[GGA-PBEsol] Ru2Co7Cu7 (space group P3m1): density of states within about 0.4 eV of the Fermi level = 0.851 states/eV per atom, spin polarisation near the Fermi level = -39.25 %, largest spin moment on one atom = 1.677 μB
[GGA-PBEsol] Sr2MnPt7P3 (space group F222), Sb_P (4-fold site), substituted fraction x = 1/6: density of states within about 0.4 eV of the Fermi level = 0.418 states/eV per atom, spin polarisation near the Fermi level = 12.56 %, net spin moment of the cell = 9.181 μB, largest spin moment on one atom = 4.070 μB